Computed values

Formula; Space group; System; Method; Remark; Result; experiment
SbAlPAs; No. 25; -; PW91; -; formation energy -0.1 eV per atom; -
rock-salt zirconium(III) nitride; -; -; DFT (r2SCAN); doubtful: it includes the strain energy of another functional's geometry; formation energy -1.9 eV per atom; formation enthalpy -87 kcal/mol, or -1.89 eV/atom (298 K)
Li₄Ti₃V₂O₁₂ (lithium titanium vanadium oxide); No. 147; -; DFT (r2SCAN); -; maximum atom-resolved spin moment 1.060 μB; -
Si3C2Ge; Cm; at 9 GPa; GFN1-xTB (tight binding); -; mean density of states in a window of roughly ±0.4 eV centred on EF 0.194 states/eV per atom; -